Q: What does harmonic transition-state theory on r2SCAN+rVV10//rev-vdW-DF2 give for H₂O(ads) → OH(ads) + H(ads) on Mo(110) at a C₆H₆ precoverage of 1.7 nm⁻² (1.75 nm² cell) (remark: the same calculation in rev-vdW-DF2 missed its lab check on clean surfaces' barriers)?
A: The log10 of the forward rate constant in s⁻¹ (200 °C) is 10.2, the log10 of the forward rate constant in s⁻¹ (300 °C) is 10.6, the log10 of the forward rate constant in s⁻¹ (400 °C) is 10.9 and the log10 of the backward rate constant in s⁻¹ (300 °C, per site at unit coverages) is -2.7.

Task: estimate the harmonic transition-state theory on r2SCAN+rVV10//rev-vdW-DF2 result for Rh(hfac)(CO)₂(ads) → Rh(hfac)(CO)(ads) + CO(ads) on Rh(211) bearing 11.2 B atoms per square nanometre (1.78 nm² cell, hfac: hexafluoroacetylacetonate) (remark: the same calculation in rev-vdW-DF2 missed its lab check on clean surfaces' barriers; the slab's lower magnetic state isn't used; may be too fast, as any rise to the separated fragments isn't counted).
Answer: log10 of the forward rate constant in s⁻¹ (200 °C) 11.5, log10 of the forward rate constant in s⁻¹ (300 °C) 11.8, log10 of the forward rate constant in s⁻¹ (400 °C) 12.0 and log10 of the reaction probability per collision from the gas (300 °C) 0.0

Task: estimate the harmonic transition-state theory on optB88-vdW//rev-vdW-DF2 result for SiH₂OH(ads) → SiHOH(ads) + H(ads) on tetragonal MoSi₂(110) (Mo/Si termination) (remark: the same calculation in rev-vdW-DF2 missed its lab check on barriers).
Answer: log10 of the forward rate constant in s⁻¹ (200 °C) 5.7, log10 of the forward rate constant in s⁻¹ (300 °C) 7.1, log10 of the forward rate constant in s⁻¹ (400 °C) 8.0 and log10 of the backward rate constant in s⁻¹ (300 °C, per site at unit coverages) 5.5

Task: estimate the harmonic transition-state theory on optB88-vdW//rev-vdW-DF2 result for the reaction Ir(C2H4)2(Cp)* → Ir(cyclo[CCHCHCHCH])(C2H4)2* + H* on Ir(111) precovered with 3.7 NH per nm² (1.61 nm² cell) (remark: the same calculation in rev-vdW-DF2 missed its lab check on clean surfaces' barriers; the layer has a lower arrangement that the search missed; the layer rearranges into a lower form than its reference; the search may have missed a lower arrangement of the layer; may be too fast, as any rise to the separated fragments isn't counted).
Answer: log10 of the forward rate constant in s⁻¹ (200 °C) 9.2, log10 of the forward rate constant in s⁻¹ (300 °C) 9.8 and log10 of the forward rate constant in s⁻¹ (400 °C) 10.2

Task: estimate the harmonic transition-state theory on rev-vdW-DF2 result for CHOH* → HCO* + H* on the Al-terminated D0₂₃ ZrAl₃(110) surface (remark: this method missed its lab check on barriers).
Answer: log10 of the forward rate constant in s⁻¹ (200 °C) 7.3, log10 of the forward rate constant in s⁻¹ (300 °C) 8.1, log10 of the forward rate constant in s⁻¹ (400 °C) 8.7 and log10 of the backward rate constant in s⁻¹ (300 °C, per site at unit coverages) 1.5

Task: estimate the harmonic transition-state theory on r2SCAN+rVV10//rev-vdW-DF2 result for the reaction BH2N(C(CH3)(NCH3))(CH3)* → BHN(C(CH3)(NCH3))(CH3)* + H* on Ru(10-11) (remark: the same calculation in rev-vdW-DF2 missed its lab check on barriers; a lower, chelated state may have been missed).
Answer: log10 of the forward rate constant in s⁻¹ (200 °C) 12.2, log10 of the forward rate constant in s⁻¹ (300 °C) 12.4 and log10 of the forward rate constant in s⁻¹ (400 °C) 12.5